[CCSD(T)//ωB97X-D3(BJ)] SnFI⁻ + I dissociation channel of electron attachment to an isolated SnFI2 molecule (remark: not checked against measurements): thermochemical threshold energy at 0 K = -0.79 eV
[LAK] LiMo6S8 (R-3, rhombohedral), r2SCAN structure: mean Fermi velocity = 2.20 ×10⁵ m/s
[r2SCAN+rVV10] polar orthorhombic (Pca21) Hf0.5Zr0.5O2 with Ti on 6.25% of the cation sites, clamped to the polar phase's (001) plane at +1% biaxial strain, in its own lowest orientation, one quasi-random Hf15Zr15Ti2O64 cell: effective coordination number of O = 3.3, mean bond length of O = 2.127 Å
[DFT-r2SCAN] amorphous In-Zn mixed oxide with a molar In-to-Zn ratio of 1:3, O atom (bonded to 2 In and 2 Zn; 2.71 Å from the defect) at an O vacancy (charge 0; the missing O was bonded to 2 In and 2 Zn; nearest metals Zn at 1.6 Å, In at 2.0 Å, Zn at 2.2 Å, In at 2.6 Å and Zn at 2.7 Å) (remark: such values missed their lab check; a learned potential made the glass; it may ionize in a larger cell): quadrupole coupling C_Q of ¹⁷O = 3.08 MHz, field-gradient asymmetry η = 0.21
[DFT-HSE06] tetragonal perovskite BaTiO3, Al on the Ti site (remark: the perfect host is probably unstable at 0 K; not checked against measurements): highest stable charge = 1 e, lowest stable charge = -1 e
[optB88-vdW on rev-vdW-DF2 geometries] bare rutile TiO2(110), ordered monolayer of the phosphonic acid C8H19O3P (R-PO(OH)2 → RPO3H* + H*, R = octyl, H* on a surface anion), 3.49 molecules per nm², 2 per cell (remark: not checked against measurements; sensitive to the slab's thickness; protons moved, so the layer isn't quite the equation's product): reaction energy per molecule (from the uncoated surface and the gas, negative if favourable) = -3.35 eV
[RPBE//r2SCAN+rVV10] Si(100)-(2×1), with one Cl on each dimer atom, etch step (*O)(*Si)(*SiCl)SiCl + HCl(g) → (*Si)(*SiCl)SiCl2···*OH (HCl adding across the Si-O back bond; O inserted in one of its back bonds), 1.18 nm² cell (remark: not checked against measurements): adsorption energy before reaction (negative if bound) = 0.03 eV, reaction energy (from the separated reactants to the product) = 1.82 eV, reaction energy (from the separated reactants to the product, at the best site found) = 1.65 eV
[ωB97M-V//ωB97X-D3(BJ)] gas-phase oxidative addition of H2 to IrCl(CO)3 to form IrH2Cl(CO)3: Eckart tunneling factor at the highest transition state (100 °C) = 1, Eckart tunneling factor at the highest transition state (200 °C) = 1, Eckart tunneling factor at the highest transition state (300 °C) = 1, Eckart tunneling factor at the highest transition state (400 °C) = 1
[r2SCAN ΔSCF] hexagonal La2O3, Ti on the La site, charge +1, atom: O with 5 La at 2.43 to 2.81 Å, 3.5 Å from the defect (remark: such values missed their lab check): core-level O 1s binding-energy shift (relative to the same site in the perfect crystal) = -0.17 eV, core-level O 1s binding-energy shift (relative to the mean over O's sites in the perfect crystal) = -0.43 eV, initial-state part of the O 1s shift (relative to the same site in the perfect crystal) = -0.20 eV, final-state (screening) part of the O 1s shift (relative to the same site in the perfect crystal) = 0.03 eV
[rev-vdW-DF2] cyclo[CH2CH2CHCHCH](ad) → HCp(ad) + H(ad) on Al3Ta(110) (Al-terminated) (remark: this method missed its lab check): activation barrier from the adsorbed reactant = 1.25 eV
[ωB97M-V//r2SCAN+rVV10 with a CCSD(T) cluster correction] dried a-SiO2 substrate with strained Si exposed at the surface and free OH at 1.4 groups/nm², reaction BuSH → SBu* + H* (by S-H scission, opening one of the surface's Si-O bonds; BuSH = butanethiol), 1.45 nm² cell (remark: not checked against measurements; one patch of a glass that a learned potential made; the slab has a lower form): reaction energy (from the separated reactants to the adsorbed products) = -1.96 eV
[optB88-vdW//rev-vdW-DF2] CHC adsorbed on Al/Ir-terminated IrAl(110) (remark: the same calculation in rev-vdW-DF2 missed its lab check): formation energy (against CH4(g) and H2(g)) = 2.96 eV
[ωB97X-D3(BJ)] pre-reactive complex for gas-phase ligand exchange between RuCl4 and SiH3N(CH3)2 to give Ru(N(CH3)2)Cl3 and SiH3Cl, singlet: Si-Cl distance (bond that the reaction forms) = 3.13 Å, Si-Cl Mayer bond order (bond that the reaction forms) = 0.06
[r2SCAN + transition-state theory with a kT/h prefactor] Si dangling bond back-bonded to three O atoms near the Si(001)/SiO2 interface, model 2, 2.6 Å into the amorphous SiO2 from interface 1, total charge 0, reaction: Si-H + H′2 → Si-H′ + HH′ (remark: one path at one site in one model; the same calculation in HSE06 missed its lab check): log10 of the zero-point-corrected forward rate per second (at 125 °C) = -22.6, log10 of the zero-point-corrected forward rate per second (at 400 °C) = -7.9, log10 of the zero-point-corrected reverse rate per second (at 125 °C) = -21.9, log10 of the zero-point-corrected reverse rate per second (at 400 °C) = -7.5
[binary-encounter-Bethe (BEB) theory on Hartree-Fock orbitals with an ωB97M-V threshold] gaseous TiCl3I, name: trichloroiodotitanium (remark: not checked against measurements; Hartree-Fock's electronic state may differ from DFT's): electron-impact ionization rate coefficient (Maxwellian electrons, kT = 2 eV) = 4.4e-16 m³/s, electron-impact ionization rate coefficient (Maxwellian electrons, kT = 3 eV) = 3.7e-15 m³/s, electron-impact ionization rate coefficient (Maxwellian electrons, kT = 5 eV) = 2.4e-14 m³/s, electron-impact ionization rate coefficient (Maxwellian electrons, kT = 10 eV) = 1.2e-13 m³/s
[DD-PBE0 on r2SCAN geometries] excess K atom in non-crystalline InGaZnO4, charge +1, Fermi level at mid-gap, mean over cells' lowest sites (remark: not checked against measurements; a learned potential made the glass): solution energy (against a free K atom) = -3.46 eV
[r2SCAN+rVV10] O-terminated TiN(111) with 1 ML O on the sites of the next N layer and H on 1/3 of the O atoms, bis(cyclopentadienyl)cobalt adsorbed, 0.93 nm² cell: shortest distance from the molecule's Co to the surface's H = 2.75 Å, net Bader charge of the adsorbed molecule = 0.21 e
[a collision-limit estimate on r2SCAN-D4//PBE0-D3(BJ)] the gas-phase reaction GaCl(NH2)2 → GaCl(NH2) + NH2 (remark: not checked against measurements): log10 of an upper bound on the high-pressure rate constant in s⁻¹ (200 °C) = -19.7, log10 of an upper bound on the high-pressure rate constant in s⁻¹ (300 °C) = -13.1, log10 of an upper bound on the high-pressure rate constant in s⁻¹ (400 °C) = -8.5
[HSE06 on r2SCAN+rVV10 geometries] gadolinium-doped ZrO2, monoclinic P21/c polymorph, 6.25% cation-site substitution, 1.56% of O sites vacant as compensation, stress-free, one quasi-random Zr30Gd2O63 cell (remark: not checked against measurements; 4f levels left out): theoretical band gap (counting any defect levels) = 5.19 eV
[r2SCAN+rVV10] Y(MeCp)3 adsorbed on hydroxylated α-Al2O3(0001), with 15.3 bridging OH per nm², coverage 0.73 per nm², intact: net Bader charge on the adsorbate = 0.00 e, vacuum level shift on adsorption = 0.02 eV
[r2SCAN-D4/SMD//B3LYP-D4] the aqueous cleavage of the Ga-As bond of Ga(OH)2(H2O)-AsH2 (a cluster model of GaAs) by H3PO4, 1 further explicit water, etchant at 1 mol/L, a path on which the metal first binds the new group (remark: this method missed its lab check; the change with temperature is unreliable; the metal has fewer neighbors than in many solids, so may react far more easily than its film; the metal may hold too few waters; ωB97M-V's barriers on metals are below measured ones): log10 of the Eyring rate per bond in s⁻¹ (80 °C, 1 mol/L of etchant) = 5.1, log10 of the Eyring rate per bond in s⁻¹ (160 °C, 1 mol/L of etchant) = 6.7
[scalar-relativistic LDA] an isolated pair of neutral Rb and Tc atoms, lowest electronic state found, head-on collision, by centre-of-mass energy (remark: not checked against measurements): distance of closest approach (at 1000 eV) = 0.648 Å, distance of closest approach (at 3000 eV) = 0.4643 Å
[TASK on r2SCAN geometries] ZnO (P63mc) with F on 2.08% of the O sites (8.8×10²⁰ cm⁻³), periodic array of neutral dopants, at the undoped r2SCAN lattice, no spin-orbit coupling (remark: not checked against measurements): Fermi level above the conduction band edge = 0.975 eV
[DFT-r2SCAN] polar orthorhombic (Pca21) ZrO2 with Y on 6.25% of the cation sites and compensating vacancies on 1.56% of the O sites, (111) film at -2% biaxial strain, one quasi-random Zr30Y2O63 cell, uniform polarization reversal with the polar and spacer layers swapping roles (remark: the same calculation in r2SCAN+rVV10 missed its lab check; real films switch at far lower fields): intrinsic coercive field from the path's steepest slope (forward) = 6.7 MV/cm, intrinsic coercive field from the path's steepest slope (backward) = 4.2 MV/cm